the gas-phase reaction SiMe3(SMe) → SiMe3 + SMe was studied in ωB97M(2)//PBE0-D3(BJ) (remark: not checked against measurements), where its enthalpy of bond dissociation at 298 K equals 378.7 kJ mol⁻¹.
Within PBEsol, the band of the As-H stretch of AsH bonded to Al and C (one mode per cell) at the reacting site after the step AsH2C(CH3)3(g) → AsHC(CH3)3* + H* (at two bonded surface atoms (bare Al and bare As)) on clean AlAs(110) (cell covering 1.4 square nanometres) (remark: the product may have lower forms) is found to have a mean length of the bonds involved in the stretch of 1.536 angstrom.
Cu diffusion by exchange with a vacancy in TiC (Fm3̄m, cubic) (substitutional on the C site, paired with V_C) was studied in r²SCAN, where its magnetic moment of Cu in the lowest-energy state equals 0.0 μ_B, its relaxation volume in the lowest-energy state equals 10.6 Å3, its shortest Cu–Ti interatomic distance in the most stable configuration equals 2.36 angstrom and its shortest Cu–C interatomic distance in the most stable configuration equals 3.04 angstrom.
a single B-for-Si substitution 5.0 Å under the mixed Ni–Si termination of NiSi(010) (lattice parameters b < a < c) was studied in r2SCAN+rVV10 on rescaled rev-vdW-DF2 geometries (remark: the same calculation in rev-vdW-DF2 missed its lab check on pure metals), where its ΔE for host + BH₃(g) → host with B in place of one Si + 3/2 H₂(g) + Si(s) equals 0.20 eV.
La-doped wurtzite Al₀.₇₅Sc₀.₂₅N with La on 16.7% of cation sites (cell and ions relaxed to zero stress, one Al₂₈Sc₁₂La₈N₄₈ SQS cell, single ferroelectric domain) was studied in PBEsol (remark: not checked against measurements), where its stiffness coefficient C11 equals 210 GPa, its stiffness coefficient C12 equals 127 GPa, its stiffness coefficient C13 equals 114 GPa, its stiffness coefficient C33 equals 195 GPa and its stiffness coefficient C44 equals 61 GPa.
Sn_4 cluster on Si(111):H with each top-layer Si atom bonded to one H (most stable cluster geometry obtained, surface reaction not included) was studied in rev-vdW-DF2 (remark: the same calculation in r2SCAN+rVV10 missed its lab check; rests on an intact structure that is metastable against reacting with the surface; the flat form isn't level), where its E_b/n relative to isolated adatoms (positive = attractive) equals 1.64 eV, its detachment energy of one atom to an isolated adatom equals 2.54 eV and its energy to split into supported clusters of 2 and 2 atoms equals 3.03 eV.
the gas-phase electron–MoH(CO)₅ collision process yielding the Mo(CO)₅⁺ fragment ion, a neutral H atom and 2 free electrons was studied in B2GP-PLYP-D3(BJ)//ωB97X-D3(BJ) (remark: not checked against measurements), where its thermochemical reaction threshold ΔE(0 K) equals 9.78 eV.
Within PBEsol on HSE06 geometries, the point defect Mn_Hf in baddeleyite-type HfO₂ (charge +2, spin 5/2, about C1 symmetry, nucleus: Mn with 6 O at 1.83 to 2.05 Å, part of the defect and with the most spin) is found to have an atomic spin population (Voronoi partitioning) of 2.718 electrons.
Within scalar-relativistic CCSD(T), the Na + K system (two neutral atoms in free space) (spin-polarized (unrestricted), lowest state found) (remark: unlike r2SCAN's) is found to have a N_α − N_β at R = 0.7 Å of 0.00.
An O atom (neighbours Zn at 2.00 Å (which has 4 O), Zn at 2.00 Å (4 O), Zn at 2.06 Å (4 O), In at 2.25 Å (5 O); 2.62 Å from the defect) at interstitial H (charge 0; as H on metal; nearest metals Zn at 1.8 Å, Zn at 1.9 Å, Zn at 2.9 Å, Zn at 2.9 Å and Ga at 3.2 Å) in amorphous multicomponent oxide with In, Ga and Zn cations in a mole ratio of 1:1:4 was studied in HSE06 on r2SCAN geometries (remark: a learned potential made the glass; this form is never the stable one in HSE06), where its l = 0 component of the spin population in the atom's PAW augmentation sphere equals 0.003 electrons and its p spin population ρ_p inside the atom's PAW sphere equals 0.044 electrons.
MoSi2 (I4/mmm) (C11b structure, in compression along [100], other stresses relaxed) was studied in r²SCAN (remark: past the first instability in r2SCAN), where its change in volume when compressed to 17% strain equals -0.6 % and its change in volume when compressed to 18% strain equals -0.2 %.
Within binary-encounter-Bethe (BEB) theory on Hartree-Fock orbitals with an ωB97M-V threshold, gaseous AlClBr (name: bromochloroaluminium) (remark: not checked against measurements) is found to have a 70 eV total electron ionisation (EI) cross-section of 10.0 Å², a 100 eV total electron ionisation (EI) cross-section of 9.33 Å², a 200 eV total electron ionisation (EI) cross-section of 6.93 Å², a 500 eV total electron ionisation (EI) cross-section of 3.86 Å² and a 1000 eV total electron ionisation (EI) cross-section of 2.29 Å².
Within HISS + transition-state theory with r2SCAN prefactors, interstitial H in amorphous In-Ga-Zn oxide (In:Ga:Zn = 3:1:1) (mean over sites) (remark: a learned potential made the glass; not checked against measurements) is found to have a log10(rate/s⁻¹) at T = 100 °C, Grotthuss-type proton hop from O to O with the lowest barrier, charge +1 of 4.9, a log10(rate/s⁻¹) at T = 250 °C, Grotthuss-type proton hop from O to O with the lowest barrier, charge +1 of 7.2 and a log10(rate/s⁻¹) at T = 400 °C, Grotthuss-type proton hop from O to O with the lowest barrier, charge +1 of 8.5.
the gas-phase dissociative electron attachment e⁻ + SnCl3(OSiMe3) → SnCl3⁻ + OSiMe3 was studied in ωB97M-V//ωB97X-D3(BJ) (remark: not checked against measurements), where its thermochemical reaction threshold ΔE(0 K) equals -0.21 eV.
Within ωB97X-D3(BJ), gaseous GaH(OH)2 (name: hydridodihydroxogallium) is found to have a center-to-ligand Ga-H separation of 1.544 angstrom, a center-to-ligand Ga-O separation of 1.788 angstrom, a smallest H–Ga–O bond angle of 122 deg, a largest H–Ga–O bond angle of 126 deg and a bond angle ∠(O–Ga–O) of 113 deg.
Within r²SCAN, the hcp Ru(0001)/7 O atoms per nm²/hcp Ru(0001) junction (written bottom/top, parallel close-packed rows) (remark: this method missed its lab check; an idealized interface; the parted faces rebuild; a lower structure may exist) is found to have a separation energy per unit area at the weakest plane of 3.41 J/m2.
Within harmonic transition-state theory on r2SCAN+rVV10//rev-vdW-DF2, CCHCHC(a) → CCHCC(a) + H(a) on the Co(0001) facet (remark: the same calculation in rev-vdW-DF2 missed its lab check on barriers; its magnetic state may differ from rev-vdW-DF2's) is found to have a log10 of the forward rate constant in s⁻¹ at 200 °C of 1.8, a log10 of the forward rate constant in s⁻¹ at 300 °C of 3.8, a log10 of the forward rate constant in s⁻¹ at 400 °C of 5.2 and a log10 of the backward rate constant in site⁻¹ s⁻¹ at 300 °C and unit coverages of 2.5.
Within rev-vdW-DF2, a supported Ag_5 cluster on hydroxylated α-Al₂O₃(0001) at a bridging-OH density of 15.3 nm⁻² (not reacted with the substrate) (remark: the same calculation in r2SCAN+rVV10 missed its lab check; the flat form isn't level) is found to have an energy of the heaped or upright form less the flat-lying form of -0.23 eV.
Within r²SCAN, a free-standing 0.81 nm diameter [2-1-10] nanowire of Os (P63/mmc) (10 atoms per repeat) (remark: this method missed its lab check on elements' work functions; magnetic here, unlike the bulk, perhaps spuriously) is found to have a WF of 5.03 eV.
An O atom (bonded to 3 In and 1 Zn; 3.95 Å from the defect) at an O vacancy holding one H (charge +1; as H on metal; the missing O was bonded to 3 In and 1 Zn; nearest metals Zn at 2.0 Å, In at 2.1 Å, In at 2.2 Å, In at 2.7 Å and Zn at 2.8 Å) in amorphous In-Zn-O with In:Zn = 1:3 was studied in HSE06 on r2SCAN geometries (remark: such values missed their lab check; a learned potential made the glass), where its ¹⁷O quadrupole coupling C_Q (eQV_zz/h) equals -4.29 MHz.
Within r²SCAN, an O atom (bonded to 2 Ga and 1 Zn; 3.31 Å from the defect) at interstitial H (charge -1; as H on metal; nearest metals In at 1.9 Å, In at 2.0 Å, Zn at 2.2 Å, Ga at 3.2 Å and Zn at 3.3 Å) in low-density amorphous InGaZnO₄ (5.53 g/cm³) (remark: not checked against measurements; a learned potential made the glass; usually not the lowest form at this charge; without the cell's charged background, about 0.2 eV higher per unit of positive charge; with the core hole its sign may differ) is found to have an initial-state O 1s core-level shift (CLS) from the mean O binding energy in the defect-free film of 0.46 eV and a change in the atom's initial-state O 1s binding energy on introducing the defect of 0.06 eV.
Within harmonic transition-state theory on r2SCAN+rVV10//rev-vdW-DF2, *CH₃CH(CH₃)CH₃ → *CH₃C(CH₃)CH₃ + *H on the N/Ti-terminated TiN(100) facet (remark: the same calculation in rev-vdW-DF2 missed its lab check on barriers) is found to have a log10 of the forward rate constant in s⁻¹ at 200 °C of -3.6, a log10 of the forward rate constant in s⁻¹ at 300 °C of -1.0, a log10 of the forward rate constant in s⁻¹ at 400 °C of 0.8, a log10 of the backward rate constant in site⁻¹ s⁻¹ at 300 °C and unit coverages of 6.1 and a log10 of the reaction probability per incident gas molecule at 300 °C of -12.2.
Within binary-encounter-Bethe (BEB) theory on Hartree-Fock orbitals with an ωB97M-V threshold, gaseous C6H6 (name: benzene) (remark: not checked against measurements) is found to have a Maxwellian EII rate coefficient at kT_e = 2 eV of 4.4e-16 m³/s, a Maxwellian EII rate coefficient at kT_e = 3 eV of 3.1e-15 m³/s, a Maxwellian EII rate coefficient at kT_e = 5 eV of 1.8e-14 m³/s and a Maxwellian EII rate coefficient at kT_e = 10 eV of 8.9e-14 m³/s.
Within B2GP-PLYP-D3(BJ)//ωB97X-D3(BJ), the gas-phase reaction e + SOCl → SO + Cl⁺ + 2e (remark: not checked against measurements) is found to have a thermochemical reaction threshold ΔE(0 K) of 15.10 eV.
Within harmonic transition-state theory on RPBE//rev-vdW-DF2, loss of one Br atom from adsorbed SiBr₂I₂ to the surface, forming SiBrI₂* and Br*, on Si-terminated TaSi₂(101̄2) (remark: the path may rise further; only an estimate, as no saddle converged; further bonds break past the saddle) is found to have a log10 of the backward rate constant in site⁻¹ s⁻¹ at 300 °C and unit coverages of 0.2 and a log10 of the reaction probability per incident gas molecule at 300 °C of -11.1.
polar orthorhombic (Pca21) ZrO2 with La on 3.12% of the cation sites, Y on 3.12% of the cation sites and compensating vacancies on 1.56% of the O sites (stress-free, one quasi-random Zr30LaYO63 cell, single domain, axis 1 the long one and 3 along the polarization as counted from fluorite) was studied in r²SCAN (remark: not checked against measurements), where its stiffness coefficient C11 equals 337 GPa, its stiffness coefficient C22 equals 357 GPa, its stiffness coefficient C33 equals 359 GPa, its stiffness coefficient C23 equals 117 GPa, its stiffness coefficient C13 equals 101 GPa and its stiffness coefficient C12 equals 129 GPa.
Within scalar-relativistic PBE0, the F + Ba system (two neutral atoms in free space) (lowest-energy electronic solution found, head-on encounter, energy as E_CM) (remark: not checked against measurements) is found to have a minimum interatomic separation R_min in a collision at 1000 eV of 0.4927 angstrom and a minimum interatomic separation R_min in a collision at 3000 eV of 0.3263 angstrom.
O interstitial near the amorphous Al₂O₃/amorphous InGa₃Zn₂O₈ interface (z = 1.6 Å into a-InGa₃Zn₂O₈ (z = 0 at interface 2), nearest bonded atoms 1 O at q = +2, 2 Ga and 1 Zn at q = -2) was studied in HSE06 (remark: one site in one model; shallow levels aren't counted; includes a wider rearrangement of the stack), where its q(E_F = E_VBM), a-InGa₃Zn₂O₈ equals 2 e and its stable charge state at the CBM of amorphous InGa₃Zn₂O₈ equals -2 e.
the reaction NH3* + O* → NH2* + OH* on Al-terminated RuAl(100) was studied in RPBE//rev-vdW-DF2 (remark: not checked against measurements), where its reaction energy with each species adsorbed separately equals -0.43 eV.
Within HSE06, the point defect Mnᵢ in monoclinic ZrO₂ (P2₁/c, monoclinic) (remark: a lower state may be missing; a charge may not be stable; the carriers may be the host's own; this method missed its lab check) is found to have a max. stable charge state q of 5 e.
Within ωB97M(2)//PBE0-D3(BJ), the gas-phase reaction GaPhCl2 → GaCl2 + Ph (remark: not checked against measurements) is found to have an enthalpy of bond dissociation at 298 K of 368.3 kJ mol⁻¹.
interstitial H near the interface of SiO2 on Si0.75Ge0.25(110) strained to Si (0.6 Å into the Si0.75Ge0.25 from interface 2, bonded to 2 Si at charge +1, bonded to 1 Si at charge -1) was studied in HSE06 (remark: one site in one model), where its total spin moment in charge state 0 equals 1 μ_B, its minimum bond length at the H atom (H–Si bond), charge state 0 equals 1.497 angstrom, its IAO partial charge on H (charge state 0) equals -0.11 e and its peak single-atom spin from Hirshfeld population analysis, on Si, in the 0 charge state equals 0.41 μ_B.